| Formula | System | Functional | Remark | Stable charge with the Fermi level at the VBM of amorphous La2O3 [e] | Stable charge with the Fermi level at the CBM of amorphous La2O3 [e] |
|---|---|---|---|---|---|
| vacant O site near the boundary between non-crystalline La2O3 and non-crystalline SiO2 | within a-SiO2, 3.3 Å beyond interface 1, first shell of 2 Si | HISS | one site in one model; shallow levels aren't counted | 2 | -2 |